crystal & space group & case & method & remark & EA [eV] & observed \\
\hline
ZnSnO$_{3}$ (100) & C2/m & 6.3 Å thick & GGA-PBE & - & 5.57 & - \\
PbSiGe$_{2}$ (11$\bar{2}$0) & R3m & 4.2 Å thick & PBEsol+D3(BJ) & - & 4.42 & - \\
Hf$_{3}$S$_{5}$Te & - & nanosheet & HSE06 hybrid DFT & - & 4.73 & - \\
zinc-blende GaAs & F-43m & (110) surface, 10.1 Å film & HSE06@PBE & - & 3.96 & electron affinity 4.05 eV (single crystal, (110) face, cleaved surface) \\
In$_{6}$TeSe$_{2}$S$_{3}$ & Cm & nanosheet, 1L & HSE06 hybrid DFT & doubtful & 4.27 & - \\
BiSb3Se3Te3 & Cm & sheet, 2 layers & LAK & doubtful & 3.95 & - \\
Al2GaP2As & P3m1 & (11-20) surface, 5.9 Å film & r2SCAN meta-GGA & - & 5.00 & - \\
gamma-GaSe & - & nanosheet, 2 ML & PBE+D3(BJ) & - & 3.95 & GaSe (phase not stated): electron affinity 3.35 eV \\
In$_{2}$AlAs$_{2}$Sb (100) & Imm2 & 4.3 Å thick & r2SCAN meta-GGA & - & 3.70 & - \\
monoclinic Li$_{2}$SO$_{4}$ (100) & - & 8.1 Å thick & SCAN & - & 0.88 & - \\
Al$_{8}$Te$_{4}$SeS$_{3}$ & - & neutral Se-on-Te antisite (site 1 of 2) in a sheet, simulation box of 32 atoms & r2SCAN meta-GGA & doubtful & 3.76 & - \\
Bi$_{4}$AsTe$_{4}$I (010) & C2/m & 6.5 Å thick & GGA-PBE & - & 4.78 & - \\